Computed values

SnSi3Ge3C (Cm)
functional: r2SCAN+SOC
formation energy: 0.29 eV/atom

RbMgP (P4/nmm)
functional: PBEsol
remark: without LO-TO splitting
highest zone-center phonon frequency: 334 cm-1

Ge7Si3C4 (R3m)
functional: r2SCAN
lowest optical phonon at the zone centre (negative if imaginary): 48.08 cm⁻¹

CrAu8 (I4/mmm)
functional: HSEsol
computed band gap: 0.00 eV